Formula & System & Method & Remark & Result \\
\hline
product complex of the gas-phase protolysis Al(N(CH3)2)3 + CH3OH → Al(N(CH3)2)2(CH3O) + HN(CH3)2 & multiplicity: singlet & PBE0-D3(BJ)//ωB97X-D3(BJ) & not checked against measurements & enthalpy at 298 K relative to the separated reactants -165.8 kJ/mol \\
dissociation of adsorbed Hacac into adsorbed acac and H on Ru(10-11) & Hacac: acetylacetone (enol), acac: acetylacetonate & RPBE//rev-vdW-DF2 & not checked against measurements & reaction energy (each species adsorbed separately) -0.72 eV \\
Ir(111), with a quarter layer of O in fcc hollows (2×2) & C atom (bonded to H, 2 C and Pt; one of 3 alike) of intact adsorbed Pt(MeCp)Me3, coverage 0.98 per nm² & r²SCAN on r²SCAN+rVV10 geometries & - & Bader charge of C (ground state) 0.00 e; Bader charge of C (with the core hole, counting its charge) -1.22 e; adsorbate's gain of Bader electrons with the core hole (which overstates the charge transfer) 0.61; range of the initial-state C 1s shifts over the like atoms (highest less lowest) 0.19 eV \\
a free-standing (001) film of 6 cation layers cut from monoclinic (P21/c) HfO2 & with 1 NH3 taken up on each face per 26 Å² cell & HSE06 on r²SCAN+rVV10 geometries & this method missed its lab check; sensitive to the arrangement of H; the k-mesh can miss a band edge & ionisation energy (from the bulk band edge, face with the higher vacuum level) 7.23 eV; ionisation energy (from the bulk band edge, face with the lower vacuum level) 7.03 eV \\
gas-phase reaction [LaMe3]2 → 2 LaMe3 & - & PBE0-D3(BJ) & not checked against measurements & dissociation enthalpy at 298 K 220.9 kJ/mol; reaction entropy at 298 K and 1 bar 191 J/(mol K) \\
reaction CNH* → NH* + C* on Sc/Si-terminated ScSi(010) (axes c < a < b) & - & harmonic transition-state theory on r²SCAN+rVV10//rev-vdW-DF2 & the same calculation in rev-vdW-DF2 missed its lab check on barriers; the program warned about an electronic state & log10 of the forward rate constant in s⁻¹ (200 °C) 0.7; log10 of the forward rate constant in s⁻¹ (300 °C) 2.9; log10 of the forward rate constant in s⁻¹ (400 °C) 4.4; log10 of the backward rate constant in s⁻¹ (300 °C, per site at unit coverages) 6.4 \\
gas-phase reaction AlH2(NHtBu) → AlH2(NH2) + Me2C=CH2 & - & CCSD(T)//PBE0-D3(BJ) & not checked against measurements & activation enthalpy at 298 K (one step) 315.0 kJ/mol \\
dissociation of adsorbed SiH2CH3 into adsorbed CH3 and SiH2 on Si-terminated hexagonal MoSi2(10-11) & - & optB88-vdW//rev-vdW-DF2 & not checked against measurements & reaction energy (each species adsorbed separately) -0.04 eV \\
Si(100)-(2×1):H with H–Si–Si–H dimers & F atom (bonded to Si of the surface) of reacted hexafluorobutadiene (split into C4F5 (on Si) and F (on Si)), surface coverage 0.85 nm⁻² & r²SCAN+rVV10 & other products may be lower & bond length F-Si (to the surface) 1.61 Å; height above the adsorbate-free surface's top heavy atom 1.4 Å \\
aqueous reaction between HF and Si(OH)3-CH2SiH3 (a cluster analogue of SiC or SiCO) that breaks the Si–C linkage & no further explicit waters, etchant at 1 mol/L, associative path & ωB97M-V/SMD//B3LYP-D4 & this method missed its lab check & Gibbs energy barrier at 25 °C (largest rise from the reactants or any minimum reached first) 156.1 kJ/mol; log10 of the Eyring rate per bond in s⁻¹ (25 °C, 1 mol/L of etchant) -14.5; log10 of the second-order Eyring rate constant per bond in L mol⁻¹ s⁻¹ (25 °C, dilute limit) -14.5 \\
gas-phase reaction Sb(OMe)3 + NH3 → Sb(NH2)(OMe)2 + MeOH & - & PBE0-D3(BJ) & not checked against measurements; the barrier from the reactants' complex may be much higher & activation enthalpy at 298 K (one step, from separated reactants) 39.0 kJ/mol; activation entropy at 298 K and 1 bar (one step, from separated reactants) -161 J/(mol K) \\
Sc in place of Al at the 180° domain wall on (21-30) in wurtzite AlN & an IDB* with a kink every 2½ cells, whose step moves those kinks, at +2% biaxial strain across the polar axis, charge 0, one defect per 82 Å² of wall & r²SCAN on r²SCAN+rVV10 geometries & not checked against measurements & binding energy to the wall (positive if they attract) 0.120 eV; size of its energy difference between the two domains 0.000 eV \\
gas-phase reaction Te(NEt2)2 → Te(NEt2) + NEt2 & - & CCSD(T)//PBE0-D3(BJ) & not checked against measurements & bond dissociation enthalpy at 298 K 176.7 kJ/mol \\
gas-phase EI fragmentation AlCl3(OH2) + e⁻ → [AlCl2(OH2)]⁺ + Cl + 2e⁻ & - & B2GP-PLYP-D3(BJ)//ωB97X-D3(BJ) & not checked against measurements & thermochemical threshold energy at 0 K 11.46 eV \\
gas-phase reaction SiCl(CH3)3 + SiH(OSiH3)3 → SiH(CH3)3 + SiCl(OSiH3)3 & second reactant: a molecular model of a hydride; surface modeled: silica & PW6B95-D3(BJ)//ωB97X-D3(BJ) & not checked against measurements & activation enthalpy at 298 K (from separated reactants, singlet path) 155.5 kJ/mol \\
InGaZnO4 with an amorphous structure & O atom (bonded to 1 In, 1 Ga and 2 Zn; 2.87 Å from the defect) at an O vacancy (charge 0; the missing O was bonded to 1 In, 1 Ga and 2 Zn; nearest metals Ga at 1.5 Å, Zn at 1.7 Å, In at 2.3 Å, Zn at 2.6 Å and Zn at 3.3 Å) & r2SCAN meta-GGA & not checked against measurements; a learned potential made the glass; with the core hole its sign may differ & initial-state O 1s binding-energy shift (relative to its element's mean in the defect-free film) -0.06 eV; initial-state O 1s binding-energy shift (relative to the same atom without the defect) 0.07 eV \\
fcc rhodium & interstitial H (H(i)) diffusion, path: the lowest for long-range travel & GGA-PBEsol & this method missed its lab check & lowest principal value of the saddle's elastic dipole less the ground state's orientation average (positive if it expands the crystal) -1.0 eV; middle principal value of the saddle's elastic dipole less the ground state's orientation average (positive if it expands the crystal) 3.8 eV; highest principal value of the saddle's elastic dipole less the ground state's orientation average (positive if it expands the crystal) 3.8 eV \\
β-Si3N4(0001) with NH2 and NH coverages of 6.0 and 6.0 nm⁻² & band of the symmetric N-H stretch of NH2 bonded to Hf and Si (one mode per cell) at the reacting site after the step N-H* + Hf(NEtMe)4 → N-Hf(NEtMe)3* + HNEtMe, slab model with a cell area of 1.5 nm² & GGA-PBEsol & such values missed their lab check in r2SCAN+rVV10; the product may have lower forms & harmonic wavenumber 3351 cm-1 \\
(111) face of bare silver & ordered monolayer of the carboxylic acid C5H10O2 (R-COOH → RCOO* + ½ H2, R = butyl) & optB88-vdW on rev-vdW-DF2 geometries & this kind of calculation missed its lab check & packing density with the lowest energy per molecule (out of 3.97, 4.63 and 5.56) 3.97 molecules/nm² \\
Cu + Os system (two neutral atoms in free space) & interaction energy as a fraction of the bare internuclear repulsion, lowest state identified & scalar-relativistic r²SCAN & not checked against measurements; lacks spin-orbit coupling, which matters here & screening function (1.6 Å apart) 0.000357; screening function (1.8 Å apart) 6.2e-05; screening function (2 Å apart) -8.01e-05; screening function (2.2 Å apart) -0.000137 \\
gas-phase dissociation CoMe2 → CoMe + CH3 & - & r²SCAN-D4//ωB97X-D3(BJ) & not checked against measurements & bond dissociation energy at 0 K 1.89 eV \\
wurtzite gallium nitride & O–B complex (O(N)–B(Ga)), most stable configuration of each charge state & HSE06 hybrid DFT & not checked against measurements & relaxation volume (charge +1, Fermi level at the valence band top) -8.4 Å³; relaxation volume (charge +1, Fermi level at the conduction band bottom) -2.3 Å³; slope of the formation energy with tensile biaxial strain in the (001) plane (charge +1, Fermi level at the valence band top) 79 meV/%; slope of the formation energy with tensile strain under uniaxial stress along [100] (charge +1, Fermi level at the valence band top, minimum over orientations) -12 meV/%; slope of the formation energy with tensile strain under uniaxial stress along [100] (charge +1, Fermi level at the valence band top, maximum over orientations) 104 meV/% \\
amorphous organosilicate dielectric (SiCOH) averaging 0.67 methyl groups per silicon atom (simulated as Si27C18O45H54) & reaction Si-CH3 + H2 → Si-H + CH4 of one molecule with one Si-CH3 bond, at the bond with the most stable TS found & r²SCAN+rVV10 & barely checked against measurements; the glass is a bond-switching model; probably about 0.2 eV too low, to judge by coupled cluster on molecules & activation barrier (from the molecule's lowest state beside the bond) 2.84 eV \\
tetragonal (P42/nmc) Hf0.5Zr0.5O2 with W on 12.5% of the cation sites and compensating vacancies on 6.25% of the cation sites & stress-free, one quasi-random Zr14Hf12W4O64 cell & r2SCAN meta-GGA & not checked against measurements; the tetragonal cell is distorted, and is tetragonal only on average & shortest edge of the pseudocubic cell 5.087 Å; middle edge of the pseudocubic cell 5.142 Å; longest edge of the pseudocubic cell 5.156 Å \\